Simulation summary

Ni10Al2Se3S (Amm2); DFT (LDA) (remark: doubtful: it includes the strain energy of another functional's geometry); energy of mixing from Ni5AlSe2 and Ni5AlS2 in the I4/mmm structure: -0.991 meV/atom